Computed values

According to DD-r2SCAN, Cd on Ga's site next to Mn on Ga's site in wurtzite GaN (space group P63mc) (in its lowest form at each charge) (remark: not checked against measurements) has a relaxation volume for q = -1, E<sub>F</sub> at the VBM of 9.9 Å3, a defect relaxation volume in charge state -1 at E<sub>F</sub> = E<sub>CBM</sub> of 3.9 Å3, a strain derivative of the defect formation energy, dE_f/dε, for biaxial tension in the (001) plane, q = -1, E<sub>F</sub> at the VBM of -206 meV/%, a rate of change of the formation energy with uniaxial-stress tensile strain along [100], q = -1, Fermi energy at the valence band edge, lowest value over orientations of -85 meV/% and a formation energy change per unit tensile strain under [100] uniaxial stress, highest value over orientations, q = -1, E<sub>F</sub> at the valence band maximum of -61 meV/%. At the DFT (r2SCAN) level, substitutional vanadium on the yttrium site in C-type Y<sub>2</sub>O<sub>3</sub> (ground-state configuration in each charge state) (remark: not checked against measurements) shows a relaxation volume for q = -1, E<sub>F</sub> at the VBM of -5.4 Å3 and a defect relaxation volume in charge state -1 at E<sub>F</sub> = E<sub>CBM</sub> of -9.8 Å3. According to DD-r2SCAN, substitutional rhenium on the magnesium site in rocksalt MgO (ground-state configuration in each charge state) (remark: not checked against measurements) has a relaxation volume for q = +2, E<sub>F</sub> at the VBM of 6.0 Å3 and a defect relaxation volume in charge state +2 at E<sub>F</sub> = E<sub>CBM</sub> of 26.7 Å3. According to DD-r2SCAN, a complex of substitutional silicon on the aluminum site and substitutional chlorine on the oxygen site in sapphire (Al<sub>2</sub>O<sub>3</sub>) (ground-state configuration in each charge state) (remark: not checked against measurements) has a relaxation volume in charge state 0 of 18.7 Å3, a slope of the defect formation energy versus biaxial strain in the (001) plane (tensile positive) for charge state 0 of -546 meV/%, a strain derivative of the defect formation energy for uniaxial stress along [100] (tensile strain positive), charge state 0, minimum over defect orientations of -225 meV/% and a strain derivative of the defect formation energy for uniaxial stress along [100] (tensile strain positive), charge state 0, maximum over defect orientations of -163 meV/%. At the DFT (r2SCAN) level, a complex of substitutional vanadium on the silicon site and substitutional chlorine on the carbon site in 4H-SiC (space group P6<sub>3</sub>mc) (ground-state configuration in each charge state) (remark: not checked against measurements) shows a relaxation volume for q = +3, E<sub>F</sub> at the VBM of 12.9 Å3, a defect relaxation volume in charge state +3 at E<sub>F</sub> = E<sub>CBM</sub> of 14.0 Å3, a strain derivative of the defect formation energy, dE_f/dε, for biaxial tension in the (001) plane, q = +3, E<sub>F</sub> at the VBM of -552 meV/%, a rate of change of the formation energy with uniaxial-stress tensile strain along [100], q = +3, Fermi energy at the valence band edge, lowest value over orientations of -223 meV/% and a formation energy change per unit tensile strain under [100] uniaxial stress, highest value over orientations, q = +3, E<sub>F</sub> at the valence band maximum of -217 meV/%. According to DFT (r2SCAN), a complex of substitutional silicon on the zirconium site and substitutional chlorine on the oxygen site in monoclinic ZrO<sub>2</sub> (space group P2<sub>1</sub>/c) (ground-state configuration in each charge state) (remark: not checked against measurements) has a relaxation volume for q = -1, E<sub>F</sub> at the VBM of 6.4 Å3, a defect relaxation volume in charge state -1 at E<sub>F</sub> = E<sub>CBM</sub> of 6.3 Å3, a strain derivative of the defect formation energy, dE_f/dε, for biaxial tension in the (001) plane, q = -1, E<sub>F</sub> at the VBM of -81 meV/% and a strain sensitivity of the charged-state formation energy at the VBM, q = -1, uniaxial tensile stress along [100], signed per unit tensile strain of -39 meV/%. At the hybrid DFT (HSE06) level, Se on P's site next to interstitial H in zinc-blende InP (space group F-43m) (in its lowest form at each charge) shows a relaxation volume in charge state 0 of 10.5 Å3, a slope of the defect formation energy versus biaxial strain in the (001) plane (tensile positive) for charge state 0 of -42 meV/%, a strain derivative of the defect formation energy for uniaxial stress along [110] (tensile strain positive), charge state 0, minimum over defect orientations of -22 meV/% and a strain derivative of the defect formation energy for uniaxial stress along [110] (tensile strain positive), charge state 0, maximum over defect orientations of -20 meV/%. At the DD-r2SCAN level, a complex of a vacancy on the oxygen sublattice and substitutional fluorine on the oxygen site in wurtzite BeO (ground-state configuration in each charge state) (remark: not checked against measurements) shows a relaxation volume in charge state 0 of 1.7 Å3, a slope of the defect formation energy versus biaxial strain in the (001) plane (tensile positive) for charge state 0 of -71 meV/%, a strain derivative of the defect formation energy for uniaxial stress along [100] (tensile strain positive), charge state 0, minimum over defect orientations of -74 meV/% and a strain derivative of the defect formation energy for uniaxial stress along [100] (tensile strain positive), charge state 0, maximum over defect orientations of 40 meV/%. According to hybrid DFT (HSE06), a complex of substitutional tin on the gallium site and substitutional nitrogen on the arsenic site in zincblende GaAs (ground-state configuration in each charge state) has a relaxation volume for q = -1, E<sub>F</sub> at the VBM of -10.4 Å3, a defect relaxation volume in charge state -1 at E<sub>F</sub> = E<sub>CBM</sub> of -29.3 Å3, a strain derivative of the defect formation energy, dE_f/dε, for biaxial tension in the (001) plane, q = -1, E<sub>F</sub> at the VBM of 54 meV/%, a rate of change of the formation energy with uniaxial-stress tensile strain along [110], q = -1, Fermi energy at the valence band edge, lowest value over orientations of -29 meV/% and a formation energy change per unit tensile strain under [110] uniaxial stress, highest value over orientations, q = -1, E<sub>F</sub> at the valence band maximum of 82 meV/%. At the DD-r2SCAN level, a complex of substitutional scandium on the hafnium site and substitutional fluorine on the oxygen site in monoclinic HfO<sub>2</sub> (space group P2<sub>1</sub>/c) (ground-state configuration in each charge state) (remark: not checked against measurements) shows a relaxation volume for q = +1, E<sub>F</sub> at the VBM of 0.0 Å3 and a defect relaxation volume in charge state +1 at E<sub>F</sub> = E<sub>CBM</sub> of 1.2 Å3. At the DD-r2SCAN level, a complex of an interstitial lithium atom and platinum at a substitutional site in Si-I (ground-state configuration in each charge state) (remark: the spin is unsure) shows a relaxation volume for q = -1, E<sub>F</sub> at the VBM of 4.8 Å3, a defect relaxation volume in charge state -1 at E<sub>F</sub> = E<sub>CBM</sub> of 7.5 Å3, a (dE_f/dε_∥)_min over orientations, (001) biaxial strain, tension positive, q = -1, E<sub>F</sub> = E<sub>VBM</sub> of -73 meV/%, a max. slope of formation energy vs. (001) biaxial tensile strain across orientational variants of the defect, q = -1, E<sub>F</sub> = VBM of -20 meV/%, a rate of change of the formation energy with uniaxial-stress tensile strain along [110], q = -1, Fermi energy at the valence band edge, lowest value over orientations of -76 meV/% and a formation energy change per unit tensile strain under [110] uniaxial stress, highest value over orientations, q = -1, E<sub>F</sub> at the valence band maximum of 8 meV/%. At the hybrid DFT (HSE06) level, a complex of oxygen on the nitrogen site and nitrogen on the oxygen site in sinoite (Si<sub>2</sub>N<sub>2</sub>O) (ground-state configuration in each charge state) (remark: not checked against measurements) shows a relaxation volume for q = +1, E<sub>F</sub> at the VBM of -1.5 Å3 and a defect relaxation volume in charge state +1 at E<sub>F</sub> = E<sub>CBM</sub> of 7.8 Å3. At the DFT (r2SCAN) level, a complex of substitutional hafnium on the lanthanum site and substitutional aluminum on the lanthanum site in hexagonal La<sub>2</sub>O<sub>3</sub> (ground-state configuration in each charge state) (remark: not checked against measurements) shows a relaxation volume for q = -1, E<sub>F</sub> at the VBM of -7.8 Å3, a defect relaxation volume in charge state -1 at E<sub>F</sub> = E<sub>CBM</sub> of -8.1 Å3, a strain derivative of the defect formation energy, dE_f/dε, for biaxial tension in the (001) plane, q = -1, E<sub>F</sub> at the VBM of 189 meV/%, a rate of change of the formation energy with uniaxial-stress tensile strain along [100], q = -1, Fermi energy at the valence band edge, lowest value over orientations of -32 meV/% and a formation energy change per unit tensile strain under [100] uniaxial stress, highest value over orientations, q = -1, E<sub>F</sub> at the valence band maximum of 70 meV/%. At the DFT (r2SCAN) level, substitutional cadmium on the gallium site in CuAu-I ordered In<sub>0.5</sub>Ga<sub>0.5</sub>As (alloy with ordered site occupancies, energetically preferred defect structure taken separately for each charge) (remark: not checked against measurements) shows a relaxation volume for q = -1, E<sub>F</sub> at the VBM of 9.8 Å3, a defect relaxation volume in charge state -1 at E<sub>F</sub> = E<sub>CBM</sub> of -5.5 Å3, a strain derivative of the defect formation energy, dE_f/dε, for biaxial tension in the (001) plane, q = -1, E<sub>F</sub> at the VBM of -21 meV/% and a dE_f/dε under uniaxial stress ∥ [100] (tetragonal setting, tensile ε > 0, charge state -1, E<sub>F</sub> = E<sub>VBM</sub>) of -10 meV/%. At the DFT (r2SCAN) level, an interstitial fluorine atom in hexagonal zirconium boride (ZrB<sub>2</sub>) (space group P6/mmm) (ground-state configuration, F adjacent to 3 Zr and 8 B) (remark: rough, from a coarse k-mesh) shows a V<sub>rel</sub> of 12.2 Å3. According to hybrid DFT (HSE06), an interstitial silver atom in rhombohedral perovskite LaAlO<sub>3</sub> (lowest-energy state along the hop path) (remark: rough, as the host's stress is far from linear; depends on the cell's size; not checked against measurements) has a relaxation volume for q = +2, E<sub>F</sub> at the VBM of 23.8 Å3 and a defect relaxation volume in charge state +2 at E<sub>F</sub> = E<sub>CBM</sub> of 20.9 Å3. According to DFT (r2SCAN), a complex of substitutional silicon on the boron site and arsenic on the boron site in cubic BAs (ground-state configuration in each charge state) (remark: not checked against measurements) has a relaxation volume for q = -1, E<sub>F</sub> at the VBM of 30.6 Å3, a defect relaxation volume in charge state -1 at E<sub>F</sub> = E<sub>CBM</sub> of 31.8 Å3, a (dE_f/dε_∥)_min over orientations, (001) biaxial strain, tension positive, q = -1, E<sub>F</sub> = E<sub>VBM</sub> of -452 meV/%, a max. slope of formation energy vs. (001) biaxial tensile strain across orientational variants of the defect, q = -1, E<sub>F</sub> = VBM of -337 meV/%, a rate of change of the formation energy with uniaxial-stress tensile strain along [110], q = -1, Fermi energy at the valence band edge, lowest value over orientations of -226 meV/% and a formation energy change per unit tensile strain under [110] uniaxial stress, highest value over orientations, q = -1, E<sub>F</sub> at the valence band maximum of -148 meV/%. According to DD-r2SCAN, Cd on Ge's site in rutile GeO2 (space group P42/mnm) (in its lowest form at each charge) (remark: not checked against measurements) has a relaxation volume in charge state 0 of 9.6 Å3. At the DFT (r2SCAN) level, F on Te's site in zinc-blende CdTe (space group F-43m) (in its lowest form at each charge) (remark: not checked against measurements) shows a relaxation volume for q = -1, E<sub>F</sub> at the VBM of -38.0 Å3, a defect relaxation volume in charge state -1 at E<sub>F</sub> = E<sub>CBM</sub> of -50.8 Å3, a (dE_f/dε_∥)_min over orientations, (001) biaxial strain, tension positive, q = -1, E<sub>F</sub> = E<sub>VBM</sub> of 32 meV/%, a max. slope of formation energy vs. (001) biaxial tensile strain across orientational variants of the defect, q = -1, E<sub>F</sub> = VBM of 125 meV/%, a rate of change of the formation energy with uniaxial-stress tensile strain along [110], q = -1, Fermi energy at the valence band edge, lowest value over orientations of 16 meV/% and a formation energy change per unit tensile strain under [110] uniaxial stress, highest value over orientations, q = -1, E<sub>F</sub> at the valence band maximum of 72 meV/%. At the DD-r2SCAN level, substitutional hafnium on the gallium site in zincblende GaP (space group F-43m) (ground-state configuration in each charge state) (remark: not checked against measurements) shows a relaxation volume in charge state 0 of 11.7 Å3, a min. slope of formation energy vs. (001) biaxial tensile strain across orientational variants of the defect, charge 0 of -86 meV/%, a maximum dE_f/dε over defect orientations for biaxial tensile strain in the (001) plane, charge state 0 of -56 meV/%, a strain derivative of the defect formation energy for uniaxial stress along [110] (tensile strain positive), charge state 0, minimum over defect orientations of -42 meV/% and a strain derivative of the defect formation energy for uniaxial stress along [110] (tensile strain positive), charge state 0, maximum over defect orientations of -27 meV/%. At the DFT (r2SCAN) level, a complex of a vacancy on the copper sublattice and substitutional chlorine on the oxygen site in cuprite (Cu<sub>2</sub>O) (ground-state configuration in each charge state) (remark: not checked against measurements) shows a relaxation volume in charge state 0 of -0.3 Å3, a slope of the defect formation energy versus biaxial strain in the (001) plane (tensile positive) for charge state 0 of 1 meV/%, a strain derivative of the defect formation energy for uniaxial stress along [110] (tensile strain positive), charge state 0, minimum over defect orientations of -3 meV/% and a strain derivative of the defect formation energy for uniaxial stress along [110] (tensile strain positive), charge state 0, maximum over defect orientations of 3 meV/%. At the hybrid DFT (HSE06) level, a complex of germanium at a substitutional site and boron at a substitutional site in cubic C (space group Fd-3m) (ground-state configuration in each charge state) shows a relaxation volume in charge state 0 of 12.1 Å3, a slope of the defect formation energy versus biaxial strain in the (001) plane (tensile positive) for charge state 0 of -625 meV/%, a strain derivative of the defect formation energy for uniaxial stress along [110] (tensile strain positive), charge state 0, minimum over defect orientations of -350 meV/% and a strain derivative of the defect formation energy for uniaxial stress along [110] (tensile strain positive), charge state 0, maximum over defect orientations of -269 meV/%. According to DD-r2SCAN, a vacancy of Zn next to a vacancy of Zn in ZnTe (space group F-43m) (in its lowest form at each charge) (remark: not checked against measurements) has a relaxation volume for q = -2, E<sub>F</sub> at the VBM of -19.2 Å3, a defect relaxation volume in charge state -2 at E<sub>F</sub> = E<sub>CBM</sub> of -53.0 Å3, a (dE_f/dε_∥)_min over orientations, (001) biaxial strain, tension positive, q = -2, E<sub>F</sub> = E<sub>VBM</sub> of 25 meV/%, a max. slope of formation energy vs. (001) biaxial tensile strain across orientational variants of the defect, q = -2, E<sub>F</sub> = VBM of 117 meV/%, a rate of change of the formation energy with uniaxial-stress tensile strain along [110], q = -2, Fermi energy at the valence band edge, lowest value over orientations of 7 meV/% and a formation energy change per unit tensile strain under [110] uniaxial stress, highest value over orientations, q = -2, E<sub>F</sub> at the valence band maximum of 95 meV/%. At the DFT (r2SCAN) level, a complex of substitutional tin on the silicon site and substitutional magnesium on the silicon site in low quartz (SiO<sub>2</sub>) (ground-state configuration in each charge state) (remark: not checked against measurements) shows a relaxation volume for q = -2, E<sub>F</sub> at the VBM of 26.4 Å3, a defect relaxation volume in charge state -2 at E<sub>F</sub> = E<sub>CBM</sub> of -3.4 Å3, a strain derivative of the defect formation energy, dE_f/dε, for biaxial tension in the (001) plane, q = -2, E<sub>F</sub> at the VBM of -138 meV/%, a rate of change of the formation energy with uniaxial-stress tensile strain along [100], q = -2, Fermi energy at the valence band edge, lowest value over orientations of -93 meV/% and a formation energy change per unit tensile strain under [100] uniaxial stress, highest value over orientations, q = -2, E<sub>F</sub> at the valence band maximum of -39 meV/%.